Within r2SCAN, LaAu4Cd2 (I4/mmm) is found to have a reflectance (450 nm) of 56 %, a reflectance (550 nm) of 62 %, a reflectance (633 nm) of 61 % and a reflectance (650 nm) of 61 %.
C7H15BF3N3O3S (P-1) was studied in r2SCAN+rVV10, where its mean Bader basin volume (F) equals 14.7 Å³.
Cs3CuBr5 (I422) was studied in r2SCAN+U+rVV10, where its mean Bader basin volume (Cs) equals 38.6 Å³, its mean Bader basin volume (Cu) equals 14.2 Å³ and its mean Bader basin volume (Br) equals 41.8 Å³.
Within r2SCAN, Li5Cu4P6 (Immm) is found to have a mean Bader charge (Li) of 0.88 e, a mean Bader charge (Cu) of 0.15 e and a mean Bader charge (P) of -0.83 e.
Zr6VBi2 (P-62m) was studied in r2SCAN, where its sizes of spin moments (with spin-orbit coupling, V) equals 1.28 μB.
Within r2SCAN, K2CeSi6O15 (C2/c) is found to have a gap slope with pressure of 59.6 meV/GPa, a computed gap slope with log volume of -2.69 eV, a computed least direct gap slope with log volume of -2.69 eV and a hydrostatic bulk modulus of 45.0 GPa.
Co2ZnC (R3m) was studied in r2SCAN, where its mean Bader basin volume (Co) equals 9.9 Å³, its mean Bader basin volume (Zn) equals 13.2 Å³ and its mean Bader basin volume (C) equals 7.6 Å³.
Within r2SCAN+rVV10, Ba2Pd4AgBi3 (P-4m2) is found to have a reflectance (450 nm) of 35 %, a reflectance (550 nm) of 45 %, a reflectance (633 nm) of 49 % and a reflectance (650 nm) of 49 %.
Experimentally, Ag2CrO4 (Pnma) has a formation enthalpy of -732 kJ/mol, or -1.08 eV/atom (298 K). silver chromate (Pnma) was studied in r2SCAN, where its formation energy equals -1.2 eV per atom.
Within r2SCAN, Ca8Al2Ge (Immm) is found to have a nearest neighbours (Ca–Ge) of 3.00 Å, a nearest neighbours (Ca–Al) of 3.32 Å and a nearest neighbours (Ca–Ca) of 3.35 Å.
Within r2SCAN, CeNiSn (Pnma) is found to have a mean Bader charge (Ce) of 1.34 e, a mean Bader charge (Ni) of -0.73 e and a mean Bader charge (Sn) of -0.61 e.
Within r2SCAN+rVV10 shifted to the HSE06 gap, (NH4)2Se2 (Amm2) is found to have a refractive index at 589 nm (along a) of 2.47, a refractive index at 589 nm (along b) of 1.83 and a refractive index at 589 nm (along c) of 1.90.